Simulation summary

Formula & Method & Remark & Reaction energy at infinite separation of the adsorbed species [eV] \\
\hline
the reaction CHCHCHCCHCO* → CCHCHCCHCO* + H* on Ir(111) & r²SCAN+rVV10//rev-vdW-DF2 & not checked against measurements & 0.11 \\
bond scission of adsorbed COOH that gives COH* and O* on nickel (111) & RPBE//rev-vdW-DF2 & not checked against measurements & -0.06 \\